Ti₅SiB₂ (space group I4/mcm) was studied in DFT (r2SCAN), where its mean Bader basin volume V_Bader of Ti equals 11.1 Å³, its mean Bader basin volume V_Bader of Si equals 24.1 Å³ and its mean Bader basin volume V_Bader of B equals 14.0 Å³.
Within r²SCAN+rVV10, Al₂AmTe₄ (space group P4/nbm) is found to have a mean Bader basin volume V_Bader of Al of 8.0 Å³, a mean Bader basin volume V_Bader of Am of 26.0 Å³ and a mean Bader basin volume V_Bader of Te of 44.4 Å³.
Within DFT (r2SCAN), In₃VO₇ (space group Cmcm) is found to have a mean Bader basin volume V_Bader of In of 12.3 Å³, a mean Bader basin volume V_Bader of V of 6.0 Å³ and a mean Bader basin volume V_Bader of O of 12.7 Å³.
Within DFT (r2SCAN), ScMg₅Pt₆ (space group Cmmm) is found to have a mean Bader basin volume V_Bader of Sc of 9.5 Å³, a mean Bader basin volume V_Bader of Mg of 5.2 Å³ and a mean Bader basin volume V_Bader of Pt of 25.7 Å³.
BaSr3Ga2 (space group Pmc21) was studied in DFT (r2SCAN), where its mean Bader basin volume V_Bader of Ba equals 36.2 Å³, its mean Bader basin volume V_Bader of Sr equals 27.0 Å³ and its mean Bader basin volume V_Bader of Ga equals 58.9 Å³.
Rb₂PoBr₆ (space group I4/m) was studied in r²SCAN+rVV10, where its mean Bader basin volume V_Bader of Rb equals 29.9 Å³, its mean Bader basin volume V_Bader of Po equals 20.5 Å³ and its mean Bader basin volume V_Bader of Br equals 39.1 Å³.
Within DFT (r2SCAN), Y₂GaAs (space group Cmcm) is found to have a mean Bader basin volume V_Bader of Y of 16.8 Å³, a mean Bader basin volume V_Bader of Ga of 29.5 Å³ and a mean Bader basin volume V_Bader of As of 35.0 Å³.
Sc₂RhGe₂ (space group C2/m) was studied in DFT (r2SCAN), where its mean Bader basin volume V_Bader of Sc equals 11.7 Å³, its mean Bader basin volume V_Bader of Rh equals 21.3 Å³ and its mean Bader basin volume V_Bader of Ge equals 22.4 Å³.
Ba₂HgNpS₆ (space group P2₁/c) was studied in r²SCAN+rVV10, where its mean Bader basin volume V_Bader of Ba equals 26.6 Å³, its mean Bader basin volume V_Bader of Hg equals 21.3 Å³, its mean Bader basin volume V_Bader of Np equals 17.1 Å³ and its mean Bader basin volume V_Bader of S equals 29.2 Å³.
Within DFT (r2SCAN), DyPt₂In (space group P6₃/mmc) is found to have a mean Bader basin volume V_Bader of Dy of 15.7 Å³, a mean Bader basin volume V_Bader of Pt of 23.4 Å³ and a mean Bader basin volume V_Bader of In of 17.8 Å³.
Within DFT (r2SCAN), Zr₄CNS₂ (space group P3̄m1) is found to have a mean Bader basin volume V_Bader of Zr of 12.8 Å³, a mean Bader basin volume V_Bader of C of 15.0 Å³, a mean Bader basin volume V_Bader of N of 12.9 Å³ and a mean Bader basin volume V_Bader of S of 21.4 Å³.
Within r²SCAN+rVV10, (N₂H₆)(C₂O₂N₈) (space group P1̄) is found to have a mean Bader basin volume V_Bader of C of 6.5 Å³, a mean Bader basin volume V_Bader of H of 2.1 Å³, a mean Bader basin volume V_Bader of O of 15.3 Å³ and a mean Bader basin volume V_Bader of N of 11.4 Å³.